DFT results

Within r2SCAN+rVV10, Cs$_{2}$SiTeSeS (C2/m) is found to have an electron effective mass at 15° from [101] of 0.92 m₀, an electron effective mass at 7° from [10−1] of 1.8 m₀ and a conduction-band effective mass along b of 2.2 m₀.
manganese(II) metavanadate (P-31m) was studied in r2SCAN+U, where its m$_{e}$* (∥ ab) equals 3.3 m₀ and its electron m* (∥ c) equals 25 m₀.
Within r2SCAN+rVV10, Y$_{6}$FeBr$_{10}$ (P-1) is found to have a conduction-band effective mass at 16° to the b direction of 0.96 m₀, an effective mass of electrons at an angle of 22° to the normal of the (100) plane of 2.3 m₀ and an electron effective mass at 2° from c* of 40 m₀.
tricalcium tellurate (R-3) was studied in r2SCAN, where its m$_{e}$* (∥ ab) equals 0.61 m₀ and its electron m* (∥ c) equals 0.50 m₀.
Within r2SCAN, Cu2CdGeSe2S2 (C2) is found to have an effective mass of electrons at an angle of 12° to the normal of the (100) plane of 0.094 m₀, a conduction-band effective mass along b of 0.11 m₀ and an electron effective mass at 12° from the c axis of 0.12 m₀.
BaSr$_{2}$Mn$_{2}$Si$_{4}$O$_{14}$ (C2) was studied in r2SCAN+U, where its electron m* (∥ c) equals 3.1 m₀ and its conduction-band effective mass along b equals 8.5 m₀.
Within r2SCAN+rVV10, C17H12FNO (P-1) is found to have an electron effective mass along a direction 6° from [100] of 2.7 m₀, an effective electron mass at 12° to the b* axis of 12 m₀ and an electron effective mass at 6° from c* of 27 m₀.
C10H12IN3O (P-1) was studied in r2SCAN+rVV10, where its conduction-band effective mass at 5° to the b direction equals 6.2 m₀, its electron effective mass along a direction 7° from [100] equals 12 m₀ and its electron effective mass at 5° from c* equals 22 m₀.
TmMnO3 (P63cm) was studied in r2SCAN+U, where its m$_{e}$* (∥ ab) equals 0.73 m₀ and its electron m* (∥ c) equals 14 m₀.
Be2InO2(PO4) (C2/c) was studied in r2SCAN, where its electron effective mass at 12° from the c axis equals 0.54 m₀, its conduction-band effective mass along b equals 0.63 m₀ and its effective mass of electrons at an angle of 12° to the normal of the (100) plane equals 0.76 m₀.
sodium metaantimonite (C2/c) was studied in r2SCAN, where its effective mass of electrons at an angle of 4° to the normal of the (100) plane equals 0.28 m₀, its conduction-band effective mass along b equals 0.48 m₀ and its electron effective mass at 4° from the c axis equals 0.71 m₀.
ScFe$_{2}$Si$_{2}$ (Pbcm) was studied in r2SCAN, where its electron m* (∥ c) equals 1.3 m₀, its electron effective mass along a equals 4.5 m₀ and its conduction-band effective mass along b equals 6.3 m₀.
Within r2SCAN, Pb$_{2}$HgF$_{6}$ (Immm) is found to have an electron effective mass along a of 0.91 m₀, a conduction-band effective mass along b of 1.6 m₀ and an electron m* (∥ c) of 1.6 m₀.
K2Ce2US6 (C2/m) was studied in r2SCAN+rVV10, where its conduction-band effective mass along b equals 27 m₀ and its electron effective mass along a direction 7° from [100] equals 33 m₀.
Within r2SCAN+rVV10, HgZnBr4 (I41/a) is found to have a m$_{e}$* (∥ ab) of 0.29 m₀ and an electron m* (∥ c) of 0.37 m₀.
Within r2SCAN+rVV10, C$_{6}$H$_{15}$ClN$_{4}$O$_{2}$ (P1) is found to have an electron effective mass along [110] of 4.3 m₀, an electron effective mass at 18° from c* of 13 m₀ and an electron effective mass at 31° from [1−11] of 40 m₀.
CoMnSc2O6 (P21/c) was studied in r2SCAN+U, where its conduction-band effective mass along b equals 1.6 m₀, its effective mass of electrons at an angle of 16° to the normal of the (100) plane equals 4.4 m₀ and its electron effective mass at 16° from the c axis equals 11 m₀.
NpOI (P4/nmm) was studied in r2SCAN+rVV10, where its m$_{e}$* (∥ ab) equals 6.2 m₀.
Within r2SCAN+rVV10, C$_{11}$H$_{12}$Cl$_{2}$N$_{2}$OS$_{2}$ (P-1) is found to have an electron effective mass at 7° from [10−1] of 5.2 m₀, a conduction-band effective mass at 11° to the b direction of 12 m₀ and an electron effective mass at 16° from [101] of 26 m₀.
Li$_{2}$TiSe$_{3}$ (C2/m) was studied in r2SCAN, where its effective mass of electrons at an angle of 9° to the normal of the (100) plane equals 0.98 m₀, its conduction-band effective mass along b equals 1.7 m₀ and its electron effective mass at 9° from the c axis equals 1.8 m₀.
CuPd2F6 (C2/c) was studied in r2SCAN+rVV10, where its electron effective mass at 2° from c* equals 9.9 m₀, its conduction-band effective mass along b equals 25 m₀ and its electron effective mass along a direction 2° from [100] equals 33 m₀.
C$_{18}$H$_{19}$NO (P-1) was studied in r2SCAN+rVV10, where its electron effective mass along a direction 7° from [100] equals 1.4 m₀, its effective electron mass at 14° to the b* axis equals 3.7 m₀ and its electron effective mass at 8° from c* equals 9.0 m₀.
Within r2SCAN, lutetium(III) phosphate (I4$_{1}$/a) is found to have a m$_{e}$* (∥ ab) of 1.4 m₀ and an electron m* (∥ c) of 4.3 m₀.
Sn$_{2}$GeTe$_{3}$ (P-3m1) was studied in r2SCAN+rVV10, where its m$_{e}$* (∥ ab) equals 0.16 m₀ and its electron m* (∥ c) equals 0.098 m₀.